Simulation summary

Compound  Symmetry  System  Method  Remark  Result
M-GdO4Ta  -  gold-on-tantalum substitution (Au_Ta), 1 in 4  BEEF-vdW  -  net spin magnetization integrated over the cell 28 Bohr magnetons; highest spin magnetic moment among all atomic sites 6.757 Bohr magnetons
rhombohedral AlBiO3  R3c  antimony-on-bismuth substitution (Sb_Bi), 25% Sb  hybrid DFT (HSE06)  -  calculated widest DOS gap near the Fermi level E_F 3.911 eV; calculated occupied-unoccupied gap 3.911 eV
CuF6Sb  P-31c  magnesium-on-copper substitution (Mg_Cu), 1 in 6  DFT (r2SCAN)  -  length of lattice vector a 5.150 angstrom; c lattice constant 9.694 angstrom; average distance from the dopant site to its 6 nearest neighbors 2.014 angstrom; relative change in mean atomic volume -0.901 %
AlAs5In6P2  Cm  neutral indium vacancy (V_In) (site 3 of 6), 42-atom cell, from the pure elements  r2SCAN+D4  doubtful  ΔE_f 3.90 eV
ordered LaIn0.5Ga0.5  Fm-3m  -  hybrid DFT (HSE06)  -  density of states N(E) averaged over approximately E_F ± 0.2 eV 0.356 states/eV per atom; mean Fermi velocity ⟨v_F⟩ 5.151 10⁵ m/s
Ag2AsSbSr  P4/nmm  (100) facet, 11.5 Å film  DFT (r2SCAN)  -  density of states N(E) averaged over approximately E_F ± 0.2 eV 0.462 states/eV per atom
Br3HgRb  C2/m  (001) facet, 20.4 Å film  DFT (PBEsol)  -  ionization potential 6.30 eV
C2TaV  C2/m  (100) facet, 19.4 Å film  hybrid DFT (HSE06)  -  calculated energy band gap 0.00 eV
Li3PSSe3  Cm  -  hybrid DFT (HSE06)  -  harmonic average of the effective mass of holes over crystal directions 1.091 m_0
L11-ordered AuCu  -  -  BLYP  -  density of states N(E) averaged over approximately E_F ± 0.2 eV 0.291 states/eV per atom; mean Fermi velocity ⟨v_F⟩ 11.87 10⁵ m/s
Br3Pu  Cmcm  two-dimensional crystal, 1 layer  LDA (VWN)  -  magnetization M 1.25 μB/atom
Fe2Rh8PtAuGa4  I4/mmm  -  HSE12s  doubtful: it relaxed to a cell whose proportions differ from the given one's by over 8%  density of states N(E) averaged over approximately E_F ± 0.4 eV 0.264 states/eV per atom; spin polarization near the Fermi level -20.33 %; highest spin magnetic moment among all atomic sites 3.816 Bohr magnetons
GeSi12C3  Cm  Al substituting for C (site 1 of 3), 1 in 6  GFN1-xTB (tight binding)  -  density of states N(E) averaged over approximately E_F ± 0.4 eV 0.176 states/eV per atom
AsIn4N2P  P3m1  -  DFT (r2SCAN)  -  length of lattice vector a 3.873 angstrom; c lattice constant 12.83 angstrom
FeGa5U  P4/mmm  neutral gallium vacancy (V_Ga) (12-fold site), 28-atom cell  DFT (PBEsol)  -  mean outward NN displacement Δr around the defect -0.026 angstrom; largest displacement of a host atom 0.047 angstrom
Cd2Mg2S3Te  Cm  -  MACE-MPA-0+D3(BJ) (machine-learned potential)  -  G_H 12.83 GPa; aggregate Young's modulus Y (VRH) 35.46 GPa; maximum zone-centre phonon frequency ω_max of the modelled cell 346.2 cm^-1; mixing energy relative to MgCdTe2 and MgCdS2 in the Cm structure 48.01 meV atom⁻¹; Poisson's ratio (Voigt–Reuss–Hill average) 0.383; isotropic aggregate V_P 4.136 km/s